Calculations on a neutral vacancy on the nitrogen sublattice (VN) (next to 3 Nb and 3 Ta) in Ta2NbN3 (P-6m2, #187) (24-atom cell, from the pure elements) with GGA-PBE yield a formation energy of 4.51 eV.